Calculated properties

Th2Sn3Bi3 (R-3m, no. 166), +1.5% uniaxial strain along [0001]
functional: DFT-PBEsol
elastic strain energy: 1.590 meV per atom
uniaxial stress (tension positive): 1.146 GPa

La2AuZn (P4/mmm, no. 123), +2.4% biaxial strain in the (001) plane, other dimensions held
functional: PET-OMat-S (machine-learned potential)
elastic strain energy: 11.54 meV per atom
mean in-plane stress σ∥ (positive = tensile): 2.738 GPa

Pb6SeS5 (C2/m, no. 12), -1.5% biaxial strain in the (010) plane
functional: PET-OMat-S (machine-learned potential)
elastic strain energy: 3.480 meV per atom
mean in-plane stress σ∥ (positive = tensile): -1.385 GPa

silica (C2, no. 5), +2% biaxial strain in the (001) plane
functional: non-SCC DFTB (tight binding)
elastic strain energy: 5.061 meV per atom
mean in-plane stress σ∥ (positive = tensile): 2.503 GPa

HfZrSn2Se8, nanosheet, -2.4% uniaxial strain in its plane, at right angles to a shortest lattice vector
functional: DFT-PBEsol
elastic strain energy: 3.707 meV per atom
σ2D (uniaxial, tensile positive): -1.041 N/m

WMoSi4 (C2/m), +2% biaxial strain in the (001) plane
functional: PET-OMAD-S (machine-learned potential)
elastic strain energy: 14.46 meV per atom
mean in-plane stress σ∥ (positive = tensile): 8.533 GPa

K4CuCrS4 (I222), +2% biaxial strain in the (001) plane, other dimensions held
functional: PET-OMat-S (machine-learned potential)
elastic strain energy: 3.593 meV per atom
mean in-plane stress σ∥ (positive = tensile): 1.030 GPa

rutile GeO2 (P42/mnm), +2.4% biaxial strain in the (001) plane
functional: DFT (r2SCAN)
elastic strain energy: 12.23 meV per atom
mean in-plane stress σ∥ (positive = tensile): 8.236 GPa

GaAlNP (Pmm2), +2% biaxial strain in the (001) plane, other dimensions held
functional: DFT-PBEsol
elastic strain energy: 9.833 meV per atom
mean in-plane stress σ∥ (positive = tensile): 5.122 GPa

MgZnO2 (P3m1), +0.75% biaxial strain in the (11-20) plane
functional: PET-MAD-S 1.6 (machine-learned potential)
elastic strain energy: 0.742 meV per atom
mean in-plane stress σ∥ (positive = tensile): 1.359 GPa

titanium nitride, +2% biaxial strain in the (110) plane
functional: PET-OMAD-S (machine-learned potential)
elastic strain energy: 12.30 meV per atom
mean in-plane stress σ∥ (positive = tensile): 10.18 GPa

NaScSe2O6 (Pnma, no. 62), +2.25% shear strain between [010] and [100]
functional: PET-MAD-S 1.6 (machine-learned potential)
elastic strain energy: -1.908 meV per atom
σ_shear: 0.110 GPa

TaW7 (P2/m), -2.25% uniaxial strain along [001]
functional: EAM (force field)
elastic strain energy: 9.711 meV per atom
uniaxial stress (tension positive): -8.605 GPa

Cd4S3Se (Cm, no. 8), -1.5% biaxial strain in the (001) plane
functional: Stillinger-Weber (force field)
elastic strain energy: 4.476 meV per atom
mean in-plane stress σ∥ (positive = tensile): -1.913 GPa

D019 Ti3Ga (P63/mmc), +1.5% uniaxial strain along [11-20], other dimensions held
functional: AM05
elastic strain energy: 1.757 meV per atom
uniaxial stress (tension positive): 2.690 GPa

PdAu4Cu3Sn4 (C2/m, no. 12), -3.6% uniaxial strain along [001], other dimensions held
functional: SevenNet-0 (machine-learned potential)
elastic strain energy: 9.184 meV per atom
uniaxial stress (tension positive): -4.518 GPa

GeSi7 (P-43m, no. 215), +2% uniaxial strain along [111], other dimensions held
functional: Tersoff (force field)
elastic strain energy: 4.637 meV per atom
uniaxial stress (tension positive): 3.608 GPa

lead(II) oxide (Pmn2_1, no. 31), -1.6% biaxial strain in the (010) plane
functional: rev-vdW-DF2
elastic strain energy: 2.741 meV per atom
mean in-plane stress σ∥ (positive = tensile): -1.379 GPa

Ge2Sb2Se2Te3 (Cm), +1.5% biaxial strain in the (100) plane, other dimensions held
functional: DFT-PBEsol
elastic strain energy: 4.019 meV per atom
mean in-plane stress σ∥ (positive = tensile): 1.588 GPa

In3GaSe3S (P3m1, no. 156), -2% biaxial strain in the (0001) plane
functional: PET-MAD-S 1.6+D3(BJ) (machine-learned potential)
elastic strain energy: 6.913 meV per atom
mean in-plane stress σ∥ (positive = tensile): -2.112 GPa

PdPTe (Cm), +2% uniaxial strain along [100]
functional: MACE-MPA-0 (machine-learned potential)
remark: doubtful: it relaxed to a cell whose proportions differ from the given one's by over 8%
elastic strain energy: 0.849 meV per atom
uniaxial stress (tension positive): 0.647 GPa

NbMoSe3S (P3m1), +3% biaxial strain in the (0001) plane, other dimensions held
functional: DFT (LDA)
remark: doubtful: it includes the strain energy of another functional's geometry
elastic strain energy: 40.37 meV per atom

CuVOTe (P4/nmm, no. 129), -0.5% biaxial strain in the (001) plane
functional: MACE-MPA-0 (machine-learned potential)
elastic strain energy: 0.320 meV per atom
mean in-plane stress σ∥ (positive = tensile): -0.613 GPa

Ge7Si3 (R3m, no. 160), +4.5% uniaxial strain along [0001], other dimensions held
functional: PET-OMat-S (machine-learned potential)
elastic strain energy: 19.21 meV per atom
uniaxial stress (tension positive): 5.759 GPa

Hf3ZrO8 (Amm2, no. 38), +1.6% uniaxial strain along [100]
functional: optB88-vdW
elastic strain energy: 2.016 meV per atom
uniaxial stress (tension positive): 3.598 GPa

Sr2HfTiO6 (I4/m, no. 87), +0.8% biaxial strain in the (110) plane
functional: DFT-PBEsol
elastic strain energy: 1.764 meV per atom
mean in-plane stress σ∥ (positive = tensile): 3.037 GPa

Ge7Si (P3m1, no. 156), +0.5% biaxial strain in the (0001) plane
functional: DFT-PBE
elastic strain energy: 0.629 meV per atom
mean in-plane stress σ∥ (positive = tensile): 0.800 GPa

LaPbAlTiO6 (P4_2/mmc, no. 131), -1% biaxial strain in the (001) plane
functional: PET-MAD-S 1.6 (machine-learned potential)
elastic strain energy: 2.641 meV per atom
mean in-plane stress σ∥ (positive = tensile): -3.704 GPa

AuSn8Sb (C222, no. 21), -0.8% biaxial strain in the (001) plane
functional: DFT (r2SCAN)
elastic strain energy: 0.429 meV per atom
mean in-plane stress σ∥ (positive = tensile): -0.368 GPa

MnFe2CoNi8 (C2/m, no. 12), +2% uniaxial strain along [100], other dimensions held
functional: MEAM (force field)
elastic strain energy: 4.117 meV per atom
uniaxial stress (tension positive): 5.699 GPa

Mg2SnSiN4 (I-4, no. 82), +3% biaxial strain in the (001) plane
functional: PET-OMat-S+D3(BJ) (machine-learned potential)
elastic strain energy: 7.898 meV per atom
mean in-plane stress σ∥ (positive = tensile): 3.526 GPa

HfZr3N4 (R-3m, no. 166), -1.5% uniaxial strain along [0001]
functional: DFT-PBEsol
remark: doubtful
elastic strain energy: 2.962 meV per atom